Computed values

compound, case, method, remark, "energy relative to the bulk α (corundum, R-3c) phase and free H2O at 0 K [meV per cation]"
"a free-standing (01-12) film of 8 cation layers cut from α (corundum, R-3c) Al2O3", "indexed on a 4.8 × 4.8 × 13.0 Å cell, with 1 H2O taken up on each face per 24 Å² cell", r2SCAN on r2SCAN+rVV10 geometries, not checked against measurements, 163.6